Computed values

r2SCAN meta-GGA gives InRh4TiZn2 (P4/mmm) an ε_2 at 3 eV excluding the intraband (Drude) term of 21 and an ε_2 at 5 eV excluding the intraband (Drude) term of 8.4.

r²SCAN+rVV10 predicts that Br7Cu2RbTl2 (R32) has a nearest-neighbour bond length d(Cu–Br) of 2.35 Å, a nearest-neighbour bond length d(Tl–Br) of 3.17 Å and a nearest-neighbour bond length d(Rb–Br) of 3.38 Å.

r2SCAN meta-GGA gives Ge2RhSc2 (C2/m) a formation enthalpy of -0.97 eV/atom.

r2SCAN meta-GGA predicts that Bi2MoO6 (Pbca) has a magnitude of e²qQ/h at the Mo site of 8.06 MHz and a max. NQR freq. (Mo) of 2.41 MHz.

r2SCAN meta-GGA predicts that Ga4La3Si4 (C2/m) has a L* value of 78, an a* of 2, a CIE b* of 1 and a CIELAB chroma C* of 2.

r2SCAN meta-GGA predicts that InLa2Zn7 (P-4m2) has an elastic shear modulus of 38.3 GPa, a Young's modulus E of 98.0 GPa, a Poisson's ratio of 0.28, a ρ of 7.00 g cm⁻³, a bulk modulus of elasticity of 74.1 GPa and a universal anisotropic index of 0.59.

r2SCAN meta-GGA gives Ta2Fe3Ir (P63/mmc) a reflectivity (450 nm) of 53 %, a reflectivity (550 nm) of 60 %, a reflectivity (633 nm) of 60 % and a reflectivity (650 nm) of 60 %.

r²SCAN+rVV10 predicts that AsAuI6K2 (R3) has a mean K Bader volume of 24.0 Å^3, a mean Au Bader volume of 30.9 Å^3, a mean As Bader volume of 18.9 Å^3 and a mean I Bader volume of 47.9 Å^3.

r2SCAN meta-GGA predicts that Ir2La3PdSn3 (P-62m) has an ε_2 at 0.5 eV excluding the intraband (Drude) term of 46, an ε_2 at 0.75 eV excluding the intraband (Drude) term of 21, an ε_2 at 1 eV excluding the intraband (Drude) term of 24, an ε_2 at 1.25 eV excluding the intraband (Drude) term of 32, an ε_2 at 1.5 eV excluding the intraband (Drude) term of 26 and an ε_2 at 2 eV excluding the intraband (Drude) term of 19.

r²SCAN+rVV10 gives F2Ge (C2/c) an energy offset between the first and second valence bands of 1.53 eV.

r²SCAN with spin–orbit coupling predicts that Cs8O19Ta6 (I4/m) has a valence-band spin splitting Δ_v of 0.00 meV, a linear-in-k valence-band spin-splitting parameter of 0.00 eV Å, a conduction-electron spin splitting of 0.00 meV and a CB spin-splitting coefficient α of 0.00 eV Å.

r2SCAN meta-GGA gives antiperovskite AlCe3N (Pm-3m) a σ_abs/V for a small spherical nanoparticle in water at λ = 400–700 nm of 22 μm²/μm³ and a σ_abs/V for a small spherical nanoparticle in water at λ = 700–1350 nm of 4.4 μm²/μm³.

r2SCAN meta-GGA gives CsKMoO4 (P2_1/m) a hull distance of 35 meV atom⁻¹, a cohesive energy of the solid of 4.90 eV/atom and a ρ of 3.44 g cm⁻³.

r2SCAN meta-GGA gives MgAm2(BO3)2 (C2/m) a valence band effective density of states N_v at 300 K of 2.3e+20 cm^-3 and a spacing between the uppermost valence band and the next one of like spin of 0.01 eV.

r2SCAN meta-GGA gives F2In (C2/m) a DOS effective mass m_d* of the conduction band of 0.58 mₑ, a N_c at 300 K of 1.1e+19 cm^-3, a spacing of the two lowest CBs of 2.92 eV, a m_h* of 2.9 mₑ, a m*_DOS,h of 6.1 mₑ and a valence band effective density of states N_v at 300 K of 3.8e+20 cm^-3.

r2SCAN meta-GGA predicts that MnNiP6 (C2/m) has a magnitude of e²qQ/h at the Ni site of 9.67 MHz and a max. NQR freq. (Ni) of 5.06 MHz.